LiRhNiIn [F-43m] | MS-B86bl | volume 14 Å³ per atom
NaSbSe₂ [R-3m, #166] | PET-OMat-S (machine-learned potential) | volume 26 Å³ per atom
BaZrCu [P4/nmm, #129] | mBEEF | volume 28 Å³ per atom
Na2LiAsSe4 [I-4] | DFT (PBEsol) | volume 25 Å³ per atom